Computed values

gas-phase dissociative ionization e⁻ + BMe3(NCMe) → BMe2(NCMe) + CH3⁺ + 2 e⁻, NCMe: acetonitrile | B2GP-PLYP-D3(BJ)//ωB97X-D3(BJ) (remark: not checked against measurements) | thermochemical threshold energy at 0 K 12.41 eV
gas-phase dissociative ionization e⁻ + RhMeCl → RhCl⁺ + CH3 + 2 e⁻ | CCSD(T)//ωB97X-D3(BJ) (remark: not checked against measurements) | thermochemical threshold energy at 0 K 11.16 eV
dissociative (e,2e) ionization of gas-phase MoO2(OH)2 to OH⁺ and neutral MoO2(OH) | B2GP-PLYP-D3(BJ)//ωB97X-D3(BJ) (remark: not checked against measurements) | thermochemical threshold energy at 0 K 17.62 eV
the gas-phase ion-pair formation e⁻ + V(NMe2)4 → V(NMe2)3⁺ + NMe2⁻ + e⁻ | B2GP-PLYP-D3(BJ)//ωB97X-D3(BJ) (remark: not checked against measurements; spin-contaminated) | thermochemical threshold energy at 0 K 8.67 eV
the gas-phase dissociative ionization e⁻ + SiFClBr → SiFCl⁺ + Br + 2 e⁻ | ωB97M-V//ωB97X-D3(BJ) (remark: not checked against measurements) | thermochemical threshold energy at 0 K 11.95 eV
dissociative (e,2e) ionization of gas-phase ZrF2(OH) to OH⁺ and neutral ZrF2 | ωB97M-V//ωB97X-D3(BJ) (remark: not checked against measurements; a ground state's spin is unsure) | thermochemical threshold energy at 0 K 18.73 eV
gas-phase dissociative ionization e⁻ + FeCp(CO) → FeCp⁺ + CO + 2 e⁻ | ωB97M-V//ωB97X-D3(BJ) (remark: not checked against measurements) | thermochemical threshold energy at 0 K 8.18 eV
gas-phase negative ion formation via e⁻ + MoSF2 → MoF2 + S⁻ | CCSD(T)//ωB97X-D3(BJ) (remark: not checked against measurements; some of this molecule's thresholds have a large triples correction) | thermochemical threshold energy at 0 K 2.67 eV
gas-phase ion-pair formation e⁻ + InMe(OSiMe3) → In(OSiMe3)⁺ + CH3⁻ + e⁻ | r2SCAN-D4//ωB97X-D3(BJ) (remark: not checked against measurements) | thermochemical threshold energy at 0 K 8.91 eV
the gas-phase dissociative ionization e⁻ + W(CO)2(PH3) → W(CO)(PH3) + CO⁺ + 2 e⁻ | PBE0-D3(BJ)//ωB97X-D3(BJ) (remark: not checked against measurements) | thermochemical threshold energy at 0 K 16.91 eV
dissociative attachment process e + ReOCl2 → Cl + ReOCl⁻ in the gas phase | ωB97M-V//ωB97X-D3(BJ) (remark: not checked against measurements) | thermochemical threshold energy at 0 K 2.17 eV
gas-phase dissociative electron attachment e⁻ + AlCl(OiPr) → AlCl⁻ + OiPr | PBE0-D3(BJ)//ωB97X-D3(BJ) (remark: not checked against measurements) | thermochemical threshold energy at 0 K 2.57 eV
gas-phase dissociative attachment (e + Pb(OH)3 → OH⁻ + Pb(OH)2) | PBE0-D3(BJ)//ωB97X-D3(BJ) (remark: not checked against measurements) | thermochemical threshold energy at 0 K -0.64 eV
CF3CHF⁻ + CHF2⁺ ion-pair channel of gas-phase CF3CHFCHF2 under electron impact, parent molecule: 1,1,1,2,3,3-hexafluoropropane | B2GP-PLYP-D3(BJ)//ωB97X-D3(BJ) (remark: not checked against measurements) | thermochemical threshold energy at 0 K 11.08 eV
dissociative attachment process e + ZrH3 → H + ZrH2⁻ in the gas phase | CCSD(T)//ωB97X-D3(BJ) (remark: not checked against measurements) | thermochemical threshold energy at 0 K 2.29 eV
the gas-phase dissociative electron attachment e⁻ + Bi(SH)3 → Bi(SH)2 + SH⁻ | PBE0-D3(BJ)//ωB97X-D3(BJ) (remark: not checked against measurements) | thermochemical threshold energy at 0 K 0.14 eV
gas-phase ion-pair formation e⁻ + Ta(NtBu)Br → Ta(NtBu)⁺ + Br⁻ + e⁻ | B2GP-PLYP-D3(BJ)//ωB97X-D3(BJ) (remark: not checked against measurements; a ground state's spin is unsure) | thermochemical threshold energy at 0 K 7.46 eV
gas-phase dissociative electron attachment e⁻ + InMe2(SMe) → InMe(SMe)⁻ + CH3 | CCSD(T)//ωB97X-D3(BJ) (remark: not checked against measurements) | thermochemical threshold energy at 0 K 0.76 eV
CrOCl(NH2) + O⁺ + 2e⁻ channel in the electron ionization of gas-phase CrO2Cl(NH2) | CCSD(T)//ωB97X-D3(BJ) (remark: not checked against measurements; some of this molecule's thresholds have a large triples correction) | thermochemical threshold energy at 0 K 18.50 eV
gas-phase dissociative electron attachment e⁻ + SnMe2(NH2)2 → SnMe(NH2)2 + CH3⁻ | B2GP-PLYP-D3(BJ)//ωB97X-D3(BJ) (remark: not checked against measurements) | thermochemical threshold energy at 0 K 2.82 eV
gas-phase negative ion formation via e⁻ + SiH2Cl2 → SiH2Cl + Cl⁻ | PBE0-D3(BJ)//ωB97X-D3(BJ) (remark: not checked against measurements) | thermochemical threshold energy at 0 K 1.10 eV
the gas-phase dissociative ionization e⁻ + SbCl2(SMe) → SbCl2⁺ + SMe + 2 e⁻ | CCSD(T)//ωB97X-D3(BJ) (remark: not checked against measurements) | thermochemical threshold energy at 0 K 10.81 eV
the gas-phase dissociative ionization e⁻ + TaEtCl4 → TaCl4 + C2H5⁺ + 2 e⁻ | ωB97M-V//ωB97X-D3(BJ) (remark: not checked against measurements) | thermochemical threshold energy at 0 K 10.15 eV
gas-phase ion-pair formation e⁻ + AlMe(NH2)2 → Al(NH2)2⁺ + CH3⁻ + e⁻ | PBE0-D3(BJ)//ωB97X-D3(BJ) (remark: not checked against measurements) | thermochemical threshold energy at 0 K 10.27 eV
RhBr + O⁺ + 2e⁻ channel in the electron ionization of gas-phase RhOBr | CCSD(T)//ωB97X-D3(BJ) (remark: not checked against measurements; a large triples correction) | thermochemical threshold energy at 0 K 17.41 eV
the gas-phase dissociative electron attachment e⁻ + AlMe3(NH3) → AlMe2(NH3) + CH3⁻ | ωB97M-V//ωB97X-D3(BJ) (remark: not checked against measurements) | thermochemical threshold energy at 0 K 3.75 eV
RuO + H⁺ + 2e⁻ channel in the electron ionization of gas-phase Ru(O)H | CCSD(T)//ωB97X-D3(BJ) (remark: not checked against measurements; some of this molecule's thresholds have a large triples correction) | thermochemical threshold energy at 0 K 16.38 eV
the gas-phase dissociative electron attachment e⁻ + RuO(OH)2 → Ru(OH)2 + O⁻ | CCSD(T)//ωB97X-D3(BJ) (remark: not checked against measurements; some of this molecule's thresholds have a large triples correction; a ground state's spin is unsure) | thermochemical threshold energy at 0 K 3.32 eV
NCl2 + H⁺ + 2e⁻ channel in the electron ionization of gas-phase NHCl2 | CCSD(T)//ωB97X-D3(BJ) (remark: not checked against measurements) | thermochemical threshold energy at 0 K 16.98 eV
gas-phase dissociative ionization e⁻ + BCl(OMe) → B(OMe) + Cl⁺ + 2 e⁻ | CCSD(T)//ωB97X-D3(BJ) (remark: not checked against measurements) | thermochemical threshold energy at 0 K 15.92 eV
gas-phase dissociative ionization e⁻ + AlMe(OH)2 → AlMe(OH) + OH⁺ + 2 e⁻ | ωB97M-V//ωB97X-D3(BJ) (remark: not checked against measurements) | thermochemical threshold energy at 0 K 18.57 eV
SnH3 + I⁺ + 2e⁻ channel in the electron ionization of gas-phase SnH3I | PBE0-D3(BJ)//ωB97X-D3(BJ) (remark: not checked against measurements) | thermochemical threshold energy at 0 K 13.14 eV